Q: What does HSE06-D3(BJ)//r2SCAN+rVV10 give for the reaction Ru(chd)(CO)3 → Ru(chd)(CO)2* + CO (Ru(chd)(CO)3 = tricarbonyl(1,3-cyclohexadiene)ruthenium) at a full inhibitor layer of acetic acid (bound by AcOH + NH2* → C2H3O2* + NH3; 4.3 per nm²), less one molecule per cell, on NH2/NH-terminated amorphous Si3N4 (4.3 NH2/nm², 4.3 NH/nm²) (surface cell area 1.16 nm²) (remark: not checked against measurements; its edge-sharing tetrahedra may be unusually reactive; one patch of a glass that a learned potential made; the slab has a lower form)?
A: The reaction energy (from the separated reactants to the adsorbed products) is 0.46 eV and the reaction energy (from the separated reactants to the separated products) is 0.76 eV.

Q: What does r2SCAN+rVV10//rev-vdW-DF2 give for the reaction CoCp2* + H* → Co(Cp)* + CpH* on Co/Si-terminated CoSi(100) (remark: this method puts whole depositions too far uphill; the energy of spin polarization is rev-vdW-DF2's; the slab's lower magnetic state isn't used)?
A: The reaction energy (each species adsorbed separately) is -2.17 eV.

Task: estimate the optB88-vdW//rev-vdW-DF2 result for the reaction CHCHCHCC* + O* → CCHCHCC* + OH* on Mo(111) (remark: not checked against measurements).
Answer: reaction energy (each species adsorbed separately) 0.63 eV

Q: What does r2SCAN+rVV10//rev-vdW-DF2 give for bond cleavage in Ta(CH3O)3(NH3)* yielding Ta(CH3O)3(NH2)* + H* on ε-TaN(10-11) terminated by N atoms (remark: this method puts whole depositions too far uphill)?
A: The reaction energy (each species adsorbed separately) is -1.83 eV.

Q: What does rev-vdW-DF2//r2SCAN+rVV10 give for the reaction O-H* + SiH3(NiPr2) → O-SiH3* + HNiPr2 (SiH3(NiPr2) = (diisopropylamino)silane) on amorphous SiO2 with 4.1 OH per nm² (1.45 nm² cell) (remark: not checked against measurements; one patch of a glass that a learned potential made; the reference surface relaxed to a lower form; the slab has a lower form)?
A: The reaction energy (from the separated reactants to the adsorbed products) is -1.05 eV, the reaction energy (from the separated reactants to the separated products) is -0.66 eV and the desorption energy of the gaseous product is 0.38 eV.

Q: What does ωB97M-V//r2SCAN+rVV10 give for the reaction O-H* + HfCl4 → O-HfCl3* + HCl at a full inhibitor layer of acetic acid (bound by AcOH + OH* → C2H3O2* + H2O; 6.7 per nm²), less one molecule per cell, on a-HfO2 (6.7 OH/nm²) (surface cell area 1.19 nm²) (remark: not checked against measurements; one patch of a glass that a learned potential made)?
A: The reaction energy (from the separated reactants to the separated products) is -1.47 eV.

Q: What does optB88-vdW//rev-vdW-DF2 give for CH3CH2CH2* → CH3CHCH2* + H* on the Si-terminated Mo3Si(110) surface (remark: not checked against measurements)?
A: The reaction energy (each species adsorbed separately) is 0.83 eV.

Q: What does ωB97M-V//r2SCAN+rVV10 give for the reaction OH* + aniline → NHPh* + H2O on hydroxylated hexagonal La2O3(0001), with 10.0 OH per nm² (1.20 nm² cell) (remark: not checked against measurements; the slab has a lower form; the surface has many forms, and lower ones may exist)?
A: The reaction energy (from the separated reactants to the adsorbed products) is -0.64 eV, the reaction energy (from the separated reactants to the separated products) is 0.64 eV and the desorption energy of the gaseous product is 1.28 eV.

Q: What does optB88-vdW//rev-vdW-DF2 give for the reaction cyclo[CH2CH2CH2CH2CH]* → cyclo[CH2CH2CH2CHCH]* + H* on Si-terminated tetragonal MoSi2(112) (remark: not checked against measurements)?
A: The reaction energy (each species adsorbed separately) is 0.18 eV.

Q: What does RPBE//rev-vdW-DF2 give for the reaction CH2C* → CHC* + H* on Ni/Si-terminated NiSi(111) (remark: not checked against measurements)?
A: The reaction energy (each species adsorbed separately) is 0.53 eV.

Task: estimate the r2SCAN+rVV10//rev-vdW-DF2 result for the surface reaction BO(ads) → B(ads) + O(ads) on Al-terminated Al3Ti(110) (remark: not checked against measurements; the surface itself rearranges).
Answer: reaction energy (each species adsorbed separately) 0.37 eV

Q: What does ωB97M-V//r2SCAN+rVV10 with a CCSD(T) cluster correction give for the reaction Cl* + H* → HCl(g) (recombinative desorption; both atoms leave one Si atom) with both atoms from the first of two neighbouring top atoms that aren't dimerised (SiH-Cl and SiH-H) on otherwise H-passivated Si(001) 2×1 strained +3.0% in plane (2.51 nm² supercell) (remark: not checked against measurements)?
A: The reaction energy (to the separated products) is 2.66 eV, the reaction energy (to the adsorbed products, before desorption) is 2.46 eV and the desorption energy of the gaseous product is 0.20 eV.

Q: What does optB88-vdW//rev-vdW-DF2 give for BF_ads → B_ads + F_ads on the (0001) surface of ruthenium (remark: not checked against measurements)?
A: The reaction energy (each species adsorbed separately) is 1.33 eV.

Task: estimate the optB88-vdW//rev-vdW-DF2 result for the reaction CH3O* → HCHO* + H* on Pt(111) (remark: not checked against measurements).
Answer: reaction energy (each species adsorbed separately) -0.30 eV

Task: estimate the r2SCAN+rVV10 result for the reaction Hf(NMe2)4 → Hf(NMe2)3* + NMe2* (Hf(NMe2)4 = tetrakis(dimethylamido)hafnium) at a full inhibitor layer of (dimethylamino)trimethylsilane (bound by SiMe3(NMe2) → SiC4H12N* + CH3*; 0.9 per nm²) on bare amorphous Al2O3 (1.11 nm² cell) (remark: not checked against measurements; one patch of a glass that a learned potential made).
Answer: reaction energy (from the separated reactants to the adsorbed products) -0.73 eV

Task: estimate the rev-vdW-DF2//r2SCAN+rVV10 result for the reaction MoCl5 → MoCl5* (between the inhibitors) at a full inhibitor layer of butylamine (bound by BuNH2 → C4H10N* + ½ H2; 6.1 per nm²), less one molecule per cell, on pristine W(110) (surface cell area 1.48 nm²) (remark: not checked against measurements; its electronic state is in doubt).
Answer: reaction energy (from the separated reactants to the adsorbed products) -2.52 eV

Task: estimate the PBE0-D3(BJ) on r2SCAN+rVV10 geometries result for the reaction Si-N + HF → Si-F + H-N of one molecule with one Si-N bond in a-SiOCN (11 at.% H, Si40O40N18C10H14 supercell) (mean value for 3 representative bonds) (remark: the same calculation in r2SCAN+rVV10 missed its lab check on reaction energies; the glass is a bond-switching model; at some sites the attacked bond doesn't fully break).
Answer: reaction energy (from the free gas and the empty glass, negative if favourable) 0.60 eV

Q: What does rev-vdW-DF2//r2SCAN+rVV10 give for the reaction RuCp2 → Ru(C5H5)* + C5H5* (dissociative adsorption) on pristine Ta(110) surface (1.23 nm² supercell) (remark: not checked against measurements)?
A: The reaction energy (from the separated reactants to the product) is -4.33 eV and the reaction energy (from the separated reactants to the product, at the best site found) is -4.45 eV.

Task: estimate the r2SCAN+rVV10//rev-vdW-DF2 result for the bond scission of adsorbed CH2CHCHCH2O that gives CH2CHCHCH2* and O* on rhodium (111) (remark: not checked against measurements; the slab's lower magnetic state isn't used).
Answer: reaction energy (each species adsorbed separately) -0.66 eV

Task: estimate the optB88-vdW//r2SCAN+rVV10 result for the reaction EtSH → SEt* + H* (by S-H scission, with the H going to the surface's N; EtSH = ethanethiol) on TiN(100) (clean surface) (surface cell area 1.16 nm²) (remark: not checked against measurements).
Answer: reaction energy (from the separated reactants to the adsorbed products) -0.78 eV

Task: estimate the r2SCAN+rVV10//rev-vdW-DF2 result for the reaction Ir(CH2CHCH2)(CO)* → Ir(CO)* + CH2CHCH2* on Al/Ir-terminated IrAl(110) (remark: this method puts whole depositions too far uphill).
Answer: reaction energy (each species adsorbed separately) 0.45 eV

Q: What does rev-vdW-DF2 give for SiBr2Cl2* → SiBrCl2* + Br* on the Si-terminated Mo5Si3(110) surface (remark: not checked against measurements)?
A: The reaction energy (each species adsorbed separately) is -1.84 eV.

Q: What does rev-vdW-DF2 give for SiIN(CH3)2* → SiN(CH3)2* + I* on the Si-terminated NbSi2(10-12) surface (remark: not checked against measurements)?
A: The reaction energy (each species adsorbed separately) is -0.44 eV.

Q: What does r2SCAN+rVV10//rev-vdW-DF2 give for the surface reaction C2H2* → CHC* + H* on the Si-terminated IrSi(011) surface (axes b < a < c) (remark: not checked against measurements)?
A: The reaction energy (each species adsorbed separately) is 0.43 eV.

Q: What does optB88-vdW//rev-vdW-DF2 give for the bond scission of adsorbed CH3C(CH2)NH that gives CH3C(CH2)N* and H* on copper (111) (remark: not checked against measurements)?
A: The reaction energy (each species adsorbed separately) is 0.61 eV.

Task: estimate the r2SCAN+rVV10 result for the reaction Si-C + H2O → Si-OH + H-C of one molecule with one Si-C bond in Si36N22C28H54 model of a-SiCN:H at 39 at% H (one representative site, d(Si–C) = 1.89 Å, attacked Si bound to 3 N + 1 C, leaving C to 2 H + 2 Si, ∠Si–C–X = 107°, 110°, 115°) (remark: this method missed its lab check on reaction energies; the glass is a bond-switching model).
Answer: reaction energy (from the free gas and the empty glass, negative if favourable) 0.12 eV

Q: What does optB88-vdW//rev-vdW-DF2 give for the reaction Al(acac)(CH3)2* → Al(acac)(CH3)* + CH3* on Co(0001) (acac: acetylacetonate) (remark: this method puts whole depositions too far uphill)?
A: The reaction energy (each species adsorbed separately) is -0.49 eV.

Task: estimate the RPBE//rev-vdW-DF2 result for SiClF2* → SiClF* + F* on the Si-terminated tetragonal WSi2(112) surface (remark: not checked against measurements).
Answer: reaction energy (each species adsorbed separately) 0.01 eV

Q: What does r2SCAN+rVV10//rev-vdW-DF2 give for the reaction Ta((CH3)3CN)(CH3NCH2)(N(CH3)2)2* → Ta((CH3)3CN)(N(CH3)2)2* + CH3NCH2* on Al-terminated Al3Ta(110) (remark: this method puts whole depositions too far uphill)?
A: The reaction energy (each species adsorbed separately) is 0.33 eV.

Task: estimate the RPBE//rev-vdW-DF2 result for the elementary step Mo(NH3)(PF3)2* → Mo(NH2)(PF3)2* + H* on β-Mo2N(001) (Mo/N termination) (remark: this method puts whole depositions too far uphill).
Answer: reaction energy (each species adsorbed separately) -0.53 eV

Task: estimate the rev-vdW-DF2 on r2SCAN+rVV10 geometries result for the reaction Si-O + HCl → Si-Cl + H-O of one molecule with one Si-O bond in organosilicate glass (SiCOH) with two methyl groups to three Si (modelled as Si27C18O45H54) (at one 1.64 Å bond picked for a low product, with the attacked Si bonded to 3 O and 1 C, and the leaving O to 2 Si at an angle of 140° to the bond) (remark: the same calculation in r2SCAN+rVV10 missed its lab check on reaction energies; the glass is a bond-switching model).
Answer: reaction energy (from the free gas and the empty glass, negative if favourable) -0.23 eV

Q: What does RPBE//rev-vdW-DF2 give for *CH3I → *CH3 + *I on the Al/Rh-terminated RhAl(110) facet (remark: not checked against measurements)?
A: The reaction energy (each species adsorbed separately) is -0.94 eV.